## Ba3Te2O9 in R-3c
HSE06 results
enthalpy of formation: -2.0 eV/atom

## V₈Al₉Zn₁₄CuN₃₂ in P1
r²SCAN results
enthalpy of formation: -0.9 eV/atom

## Ba2Al2Se5 in Pbca
r2SCAN+rVV10 results
enthalpy of formation: -1.7 eV/atom

## Cs8(NO2)(N3)7 in Pmm2
r²SCAN results
enthalpy of formation: -0.3 eV/atom

## Nb₁₁N₁₄ (niobium nitride) in P3₁
r²SCAN results
enthalpy of formation: -1.2 eV/atom

## Na3AsO3S in R3c
r2SCAN+rVV10 results
enthalpy of formation: -1.7 eV/atom

## intermetallic CoBe in Pm-3m, no spin
r²SCAN results
enthalpy of formation: -0.2 eV/atom

## CoRuAlSi (cobalt ruthenium aluminum silicide) in Pmma
r²SCAN results
enthalpy of formation: -0.6 eV/atom

## ordered Ge₀.₅Si₀.₅ in P-3m1
r²SCAN results
enthalpy of formation: 0.0 eV/atom

## Ga₈In₉Cu₁₈SbO₃₆ in P-3m1
r2SCANh results
enthalpy of formation: -1.4 eV/atom

## intermetallic Er₄Rh₃Pt₉ in Pm-3m
r²SCAN results
enthalpy of formation: -1.0 eV/atom

## CsCd2F5·2H2O in Immm
r2SCAN+rVV10 results
enthalpy of formation: -2.0 eV/atom

## CuSc₅S₈ (copper scandium sulfide) in F-43m
r²SCAN results
enthalpy of formation: -2.0 eV/atom

## TaNi₅Te₂ (tantalum nickel telluride) in I4/mmm
r2SCAN+rVV10 results
enthalpy of formation: -0.2 eV/atom

## Nb₁₈Sb₁₁Te₃₁ in P3m1
r2SCAN+rVV10 results
enthalpy of formation: -0.5 eV/atom

## Cu(HSO4)2 in P21/c
r2SCAN+U+rVV10 results
enthalpy of formation: -1.3 eV/atom